Q: What does DD-RSH-CAM with spin-orbit coupling give for Be4In3Al5S16 in P-4, tetragonal?
A: The calculated lowest direct band-to-band transition energy minus band gap in DD-RSH-CAM is 0.00 eV.

Q: What does r²SCAN give for Gd4C2OSe in R-3m, rhombohedral?
A: The density ρ is 8.46 g/cm3, the formation energy ΔEcp relative to the most competing phases is 36 meV atom⁻¹, the atomisation energy per atom is 6.11 eV/atom and the Fermi-level density of states is 0.07 per eV per atom.